Q: What does r²SCAN give for ZrFeCoSi2 (I-4m2)?
A: The L* is 71, the a* coordinate in CIELAB color space is 4, the CIELAB b* is 1 and the colour coordinate C* (CIELAB) is 4.

Q: What does r²SCAN give for C1 Ge1 Mn3 (Pm-3m)?
A: The L* is 77, the a* coordinate in CIELAB color space is -2, the CIELAB b* is 3 and the colour coordinate C* (CIELAB) is 4.